Calculated properties

When B2 PdCu is calculated with PBEsol, the density of states within about 0.4 eV of the Fermi level is 1.167 states/eV per atom.